DFT results

The etch step (*N)2(*NH)SiF + HF(g) → (*N)2SiF2···*NH2 (HF adding across the Si-N back bond (to *NH); biaxially strained by +2%) on β-Si₃N₄(0001) with 6.0 × 10¹⁴ NH₂/cm² and 6.0 × 10¹⁴ NH/cm² (1.56 nm² slab model) was studied in transition-state theory on r2SCAN+rVV10 (remark: this method missed its lab check on barriers), where its log₁₀[r(1 Torr, 25 °C)/s⁻¹] for reaction from the gas phase (r per free site) equals -6.9, its log₁₀[r(1 Torr, 250 °C)/s⁻¹] for reaction from the gas phase (r per free site) equals -3.0, its log₁₀[r(1 Torr, 600 °C)/s⁻¹] for reaction from the gas phase (r per free site) equals -0.9, its log10 of the elementary-step rate constant in s⁻¹ from the adsorbed state at T = 25 °C equals -5.5, its log10 of the elementary-step rate constant in s⁻¹ from the adsorbed state at T = 250 °C equals 1.7 and its log10 of the elementary-step rate constant in s⁻¹ from the adsorbed state at T = 600 °C equals 5.5.
The reaction O-ZnEt* + N2O → O-Zn(OEt)* + N2 (oxidant's insertion; following O-H* + ZnEt2 → O-ZnEt* + C2H6; the grafted Zn is bonded to one O and one OH of the surface) on hydroxylated wurtzite ZnO(0001), with 5.6 bridging OH per nm² (1.08 nm² cell) was studied in transition-state theory on rev-vdW-DF2//r2SCAN+rVV10 (remark: not checked against measurements; a structure isn't fully relaxed; the polar slab has an unscreened field), where its log10 of the gas-surface reaction rate in s⁻¹ per free site at a reactant gas pressure of 1 Torr and 100 °C equals -13.6, its log10 of the gas-surface reaction rate in s⁻¹ per free site at a reactant gas pressure of 1 Torr and 200 °C equals -10.1, its log10 of the gas-surface reaction rate in s⁻¹ per free site at a reactant gas pressure of 1 Torr and 300 °C equals -7.7, its log10 of the gas-surface reaction rate in s⁻¹ per free site at a reactant gas pressure of 1 Torr and 400 °C equals -6.0, its log10 k_ads→TS (k in s⁻¹) at 100 °C equals -6.1 and its log10 k_ads→TS (k in s⁻¹) at 200 °C equals -2.1.
The etch step (*O)2SiF2 + HF(g) → (*O)SiF3 + *OH (HF breaking the Si-O back bond; once the site has reacted with 1 HF) on a-SiO₂ surface, OH coverage 4.1 nm⁻² (four-coordinate silicon site, initial bond distances 1.57 and 1.57 Å to fluorine, 1.61 and 1.61 Å to oxygen, 1.45 nm² cell) was studied in transition-state theory on RPBE//r2SCAN+rVV10 (remark: r2SCAN+rVV10 missed its lab check on barriers; one patch of a glass that a learned potential made; one site of one small amorphous model; the surface is metastable, as it has a lower form), where its log10 of the rate of passing over the activation barrier in s⁻¹ per available site, gas reactant at 1 Torr, 25 °C equals -16.7, its log10 of the rate of passing over the activation barrier in s⁻¹ per available site, gas reactant at 1 Torr, 250 °C equals -8.6, its log10 of the rate of passing over the activation barrier in s⁻¹ per available site, gas reactant at 1 Torr, 600 °C equals -4.2, its log10 k_ads→TS (s⁻¹) at 25 °C, adsorbed state as reactant equals -11.3, its log10 k_ads→TS (s⁻¹) at 250 °C, adsorbed state as reactant equals -1.1 and its log10 k_ads→TS (s⁻¹) at 600 °C, adsorbed state as reactant equals 4.3.
The reaction GeH4(g) → GeH3* + H* (dissociative adsorption) at the two atoms of one dimer (bare Si and bare Si) on clean Si(001)-2×1 treated in a periodic cell of four dimers (lateral cell area of 1.18 nm²) was studied in transition-state theory on rev-vdW-DF2//r2SCAN+rVV10 (remark: r2SCAN+rVV10 missed its lab check on barriers), where its log10 of the gas-surface reaction rate in s⁻¹ per free site at a reactant gas pressure of 1 Torr and 400 °C equals 2.8, its log10 of the gas-surface reaction rate in s⁻¹ per free site at a reactant gas pressure of 1 Torr and 600 °C equals 2.9, its log10 of the gas-surface reaction rate in s⁻¹ per free site at a reactant gas pressure of 1 Torr and 800 °C equals 2.9, its log10 of the gas-surface reaction rate in s⁻¹ per free site at a reactant gas pressure of 1 Torr and 1000 °C equals 3.0, its log10 k_ads→TS (k in s⁻¹) at 400 °C equals 9.6 and its log10 k_ads→TS (k in s⁻¹) at 600 °C equals 10.3.
Within transition-state theory on HSE06-D3(BJ)//r2SCAN+rVV10, the etch step HF(g) → F (on 1 Ti) + H (on 1 O) (HF splitting its H-F bond, starting over Ti and O) on fluorinated anatase TiO2(001), with 4.7 terminal F per nm² (1.28 nm² cell) (remark: not checked against measurements) is found to have a log10 of the rate of passing over the activation barrier in s⁻¹ per available site, gas reactant at 1 Torr, 250 °C of 4.3, a log10 of the rate of passing over the activation barrier in s⁻¹ per available site, gas reactant at 1 Torr, 600 °C of 3.9, a log10 k_ads→TS (s⁻¹) at 25 °C, adsorbed state as reactant of 10.8 and a log10 k_ads→TS (s⁻¹) at 250 °C, adsorbed state as reactant of 11.5.
The etch step *Ge + *OH + HF(g) → *Ge-F + H2O(g) (HF turning OH into H2O; once the site has reacted with 1 HF) on adsorbate-free rutile-type GeO₂(110) (A = 1.07 nm² per surface cell) was studied in transition-state theory on ωB97M-V//r2SCAN+rVV10 (remark: not checked against measurements; sensitive to the slab's thickness; the products lie above the transition state), where its log10 of the rate of passing over the activation barrier in s⁻¹ per available site, gas reactant at 1 Torr, 600 °C equals 4.6, its log10 k_ads→TS (s⁻¹) at 25 °C, adsorbed state as reactant equals 10.6, its log10 k_ads→TS (s⁻¹) at 250 °C, adsorbed state as reactant equals 11.3 and its log10 k_ads→TS (s⁻¹) at 600 °C, adsorbed state as reactant equals 11.7.
Within transition-state theory on r2SCAN+rVV10, the etch step H2O2(g) → H2O (near the surface, with no covalent bond to it) + O (on the site's own Si and its neighbour Ge), with the surface's Si-Ge (the named bond) parted (the first reaction of H2O2 near the Si-Ge dimer bond of (*Ge)(*GeH)(*Si)SiH) on Si₀.₅Ge₀.₅(100)-(2×1), with one H on each dimer atom (one Si at the site coordinated before the step to H at 1.49 Å, Si at 2.36 Å and Ge at 2.40 and 2.45 Å, 1.22 nm² simulation cell) (remark: this method missed its lab check on barriers; another bond may react more easily; one random arrangement of the alloy) is found to have a log10 of the rate of passing over the activation barrier in s⁻¹ per available site, gas reactant at 1 Torr, 25 °C of -5.6, a log10 of the rate of passing over the activation barrier in s⁻¹ per available site, gas reactant at 1 Torr, 250 °C of -2.2, a log10 of the rate of passing over the activation barrier in s⁻¹ per available site, gas reactant at 1 Torr, 600 °C of -0.1, a log10 k_ads→TS (s⁻¹) at 25 °C, adsorbed state as reactant of 0.4, a log10 k_ads→TS (s⁻¹) at 250 °C, adsorbed state as reactant of 5.3 and a log10 k_ads→TS (s⁻¹) at 600 °C, adsorbed state as reactant of 7.9.
The etch step (*Ge)(*GeH)2GeH + HCl(g) → (*Ge)(*GeH)2GeCl + H2(g) (HCl replacing H) on Ge(110), with one H on each top Ge atom (1.36 nm² cell) was studied in transition-state theory on rev-vdW-DF2//r2SCAN+rVV10 (remark: r2SCAN+rVV10 missed its lab check on barriers), where its log₁₀[r(1 Torr, 25 °C)/s⁻¹] for reaction from the gas phase (r per free site) equals -13.9, its log₁₀[r(1 Torr, 250 °C)/s⁻¹] for reaction from the gas phase (r per free site) equals -6.5, its log₁₀[r(1 Torr, 600 °C)/s⁻¹] for reaction from the gas phase (r per free site) equals -2.4, its log10 of the elementary-step rate constant in s⁻¹ from the adsorbed state at T = 25 °C equals -7.4 and its log10 of the elementary-step rate constant in s⁻¹ from the adsorbed state at T = 250 °C equals 1.0.
Within transition-state theory on HSE06-D3(BJ)//r2SCAN+rVV10, the reaction CBr4(g) → CBr3* + Br* (dissociative adsorption; CBr3 goes to the P atom and Br to the In atom) at two top atoms that surface each other across a trough (bare In and bare P) on clean InP(110) (1.47 nm² cell) (remark: r2SCAN+rVV10 missed its lab check on barriers) is found to have a log10 of the gas-surface reaction rate in s⁻¹ per free site at a reactant gas pressure of 1 Torr and 400 °C of 3.8, a log10 of the gas-surface reaction rate in s⁻¹ per free site at a reactant gas pressure of 1 Torr and 550 °C of 3.6, a log10 of the gas-surface reaction rate in s⁻¹ per free site at a reactant gas pressure of 1 Torr and 700 °C of 3.5, a log10 k_ads→TS (k in s⁻¹) at 400 °C of 9.3, a log10 k_ads→TS (k in s⁻¹) at 550 °C of 10.1 and a log10 k_ads→TS (k in s⁻¹) at 700 °C of 10.7.
The ligand transfer O* + SO2Cl2 → O-SO2Cl* + Cl*, which hands Cl to a top Ga atom (originally bonded to 3 O) on pristine β-Ga₂O₃(010) (A = 1.37 nm² per surface cell) was studied in transition-state theory on rev-vdW-DF2//r2SCAN+rVV10 (remark: not checked against measurements; the surface is metastable, as it has a lower form), where its log10 of the rate of passing over the activation barrier in s⁻¹ per available site, gas reactant at 1 Torr, 150 °C equals 4.5, its log10 of the rate of passing over the activation barrier in s⁻¹ per available site, gas reactant at 1 Torr, 250 °C equals 3.6, its log10 of the rate of passing over the activation barrier in s⁻¹ per available site, gas reactant at 1 Torr, 350 °C equals 3.1, its log10 k_ads→TS (s⁻¹) at 150 °C, adsorbed state as reactant equals 8.2, its log10 k_ads→TS (s⁻¹) at 250 °C, adsorbed state as reactant equals 8.9 and its log10 k_ads→TS (s⁻¹) at 350 °C, adsorbed state as reactant equals 9.4.
Within transition-state theory on r2SCAN+rVV10, the ligand transfer F* + BCl3 → Cl* + BFCl2, which hands Cl to a top In atom (originally bonded to 6 F) on InF3(01-12) (1.17 nm² cell) (remark: this method missed its lab check on barriers; a lower path may exist; the saddle may be that of another motion) is found to have a log10 of the rate of passing over the activation barrier in s⁻¹ per available site, gas reactant at 1 Torr, 350 °C of 4.3, a log10 k_ads→TS (s⁻¹) at 150 °C, adsorbed state as reactant of 11.4, a log10 k_ads→TS (s⁻¹) at 250 °C, adsorbed state as reactant of 11.7 and a log10 k_ads→TS (s⁻¹) at 350 °C, adsorbed state as reactant of 12.0.
The etch step (*C)3SiH + HCl(g) → (*C)3SiCl + H2(g) (HCl replacing H) on H-terminated 4H-SiC(0001) (one H per surface Si atom) (0.98 nm² slab model) was studied in transition-state theory on RPBE//r2SCAN+rVV10 (remark: r2SCAN+rVV10 missed its lab check on barriers; on the hexagonally stacked one of this polytype's two terraces), where its log₁₀[r(1 Torr, 25 °C)/s⁻¹] for reaction from the gas phase (r per free site) equals -30.8, its log₁₀[r(1 Torr, 250 °C)/s⁻¹] for reaction from the gas phase (r per free site) equals -16.3 and its log₁₀[r(1 Torr, 600 °C)/s⁻¹] for reaction from the gas phase (r per free site) equals -8.5.